First-principles data

According to PBEsol, Ru at the Rh/TiN coincidence phase boundary with (111) planes facing each other and Ti-terminated TiN (interfacial solute density of one atom per 1.00 nm², 16:13 surface cells in coincidence at 13.9°, TiN side strained by -0.4% and -0.4%) (remark: not checked against measurements; an idealized interface, with no sites tried inside the TiN) has a segregation energy at the most stable site, relative to a substitutional site in bulk Rh (negative = favorable segregation) of 0.07 eV.